{"formula": "In4Au", "sg": "C2/m", "xc": "DFT-PBEsol", "volume [Å³/atom]": 24.0}